Simulation summary

According to r²SCAN, TaO5P in Cc has a strongest Raman line of 50 cm-1, a strongest Raman line percent of area of 61, a strongest Raman line efficiency of 1100 ×10⁻⁹ per cm per sr, a total Raman efficiency of 1800 ×10⁻⁹ per cm per sr and a mean electronic permittivity of 3.68.
According to r2SCAN+rVV10 and r2SCAN, NbAg3Te2Se2 in Cmm2 has a strongest Raman line of 186 cm-1, a strongest Raman line percent of area of 29, a strongest Raman line efficiency of 2100 ×10⁻⁹ per cm per sr, a total Raman efficiency of 7200 ×10⁻⁹ per cm per sr and a mean electronic permittivity of 6.40.
According to r²SCAN, beta-B2O3 in Cmc21 has a strongest Raman line of 289 cm-1, a strongest Raman line percent of area of 75, a strongest Raman line efficiency of 27 ×10⁻⁹ per cm per sr, a total Raman efficiency of 36 ×10⁻⁹ per cm per sr and a mean electronic permittivity of 2.89.
At the r²SCAN level, Ba3BO3P in P6_3/mmc shows a strongest Raman line of 128 cm-1, a strongest Raman line percent of area of 72, a strongest Raman line efficiency of 230 ×10⁻⁹ per cm per sr, a total Raman efficiency of 320 ×10⁻⁹ per cm per sr and a mean electronic permittivity of 4.69.
At the r²SCAN level, langasite-type TaGa3Ca3Si2O14 shows a strongest Raman line of 622 cm-1, a strongest Raman line percent of area of 27, a strongest Raman line efficiency of 47 ×10⁻⁹ per cm per sr, a total Raman efficiency of 170 ×10⁻⁹ per cm per sr and a mean electronic permittivity of 3.27.
According to r2SCAN+rVV10 and r2SCAN, CdZnSe2 in Pmn21 has a strongest Raman line of 136 cm-1, a strongest Raman line percent of area of 46, a strongest Raman line efficiency of 170 ×10⁻⁹ per cm per sr, a total Raman efficiency of 370 ×10⁻⁹ per cm per sr and a mean electronic permittivity of 6.39.
According to r²SCAN, Mg5BaAs4 in P-3m1 has a strongest Raman line of 291 cm-1, a strongest Raman line percent of area of 30, a strongest Raman line efficiency of 840 ×10⁻⁹ per cm per sr, a total Raman efficiency of 2800 ×10⁻⁹ per cm per sr and a mean electronic permittivity of 8.50.
According to r2SCAN+rVV10 and r2SCAN, SnAlCuSe4 in I-4 has a strongest Raman line of 182 cm-1, a strongest Raman line percent of area of 39, a strongest Raman line efficiency of 17000 ×10⁻⁹ per cm per sr, a total Raman efficiency of 44000 ×10⁻⁹ per cm per sr and a mean electronic permittivity of 8.24.
At the r²SCAN level, Mg2VO7P in Cm shows a strongest Raman line of 829 cm-1, a strongest Raman line percent of area of 25, a strongest Raman line efficiency of 120 ×10⁻⁹ per cm per sr, a total Raman efficiency of 470 ×10⁻⁹ per cm per sr and a mean electronic permittivity of 3.29.
Experiment gives B (beta-rhombohedral, R-3m) an electronic permittivity of 8.4 (polycrystal, short-wavelength side of the 21 um absorption band). At the r²SCAN level, gamma-B shows a strongest Raman line of 889 cm-1, a strongest Raman line percent of area of 25, a strongest Raman line efficiency of 11000 ×10⁻⁹ per cm per sr, a total Raman efficiency of 44000 ×10⁻⁹ per cm per sr and a mean electronic permittivity of 11.18.
According to r²SCAN, β-Mg2P2O7 has a strongest Raman line of 1050 cm-1, a strongest Raman line percent of area of 47, a strongest Raman line efficiency of 45 ×10⁻⁹ per cm per sr, a total Raman efficiency of 97 ×10⁻⁹ per cm per sr and a mean electronic permittivity of 2.63.
According to r2SCAN+rVV10 and r2SCAN, NbAg3Se4 in P-43m has a strongest Raman line of 173 cm-1, a strongest Raman line percent of area of 41, a strongest Raman line efficiency of 1600 ×10⁻⁹ per cm per sr, a total Raman efficiency of 3800 ×10⁻⁹ per cm per sr and a mean electronic permittivity of 5.51.